DFT results

* ceria (CeO2) (Fm-3m), Ni on Ce's site: HSE06 (remark: less sure for a partly filled d or f shell; r2SCAN misplaces the host's 4f levels; an unsure finite-size correction; the host's gap may be too narrow; this method missed its lab check) (5+/6+) level relative to the valence band maximum 0.58 eV, (5+/6+) level's depth below the conduction band minimum 3.05 eV
* fluorinated m-HfO₂(1̄11) at a coverage of 18.3 F atoms nm⁻², surface Hf atom (bonded to 4 F and 4 O; 2.3 Å below the adsorbate-free surface's top heavy atom; one of 4 alike) beside intact adsorbed NMe3, surface concentration Γ = 0.76 nm⁻²: r²SCAN+rVV10 (remark: the surface is metastable, as it has a lower form; a bond of the surface opens) smallest bonded Hf–F distance 1.90 angstrom, Hf-F bond length (max) 2.26 angstrom, smallest bonded Hf–O distance 2.10 angstrom, Hf-O bond length (max) 2.36 angstrom
* O-doped 3C-SiC (F-43m) with 3.12% of the C sites substituted (1.5×10²¹ cm⁻³), neutral dopants in a periodic supercell, lattice constants fixed at the undoped r2SCAN values, 3m site symmetry, without SOC: r²SCAN (remark: not checked against measurements; another form is close in energy, and other methods may prefer it) penetration of the Fermi level into the rigid conduction band of the undoped host filled with as many electrons 0.960 eV, electronic density of states at EF from the undoped band structure, rigidly filled with the same number of conduction electrons 5.6e+21 per eV per cm³
* ligand-exchange pathway from Ta(CH₃)₂I₃ + Al(CH₃)₃ to Ta(CH₃)₃I₂ + Al(CH₃)₂I in the gas phase: collision-limit rate theory on r²SCAN-D4//ωB97X-D3(BJ) (remark: not checked against measurements; no saddle was found, and the real rate may be far lower; one step's saddle wasn't found in DFT) log10 of an upper limit on the rate constant (cm³ molecule⁻¹ s⁻¹) at 100 °C in the high-pressure limit -9.6, log10 of an upper limit on the rate constant (cm³ molecule⁻¹ s⁻¹) at 200 °C in the high-pressure limit -9.5, log10 of an upper limit on the rate constant (cm³ molecule⁻¹ s⁻¹) at 300 °C in the high-pressure limit -9.5, log10 of an upper limit on the rate constant (cm³ molecule⁻¹ s⁻¹) at 400 °C in the high-pressure limit -9.4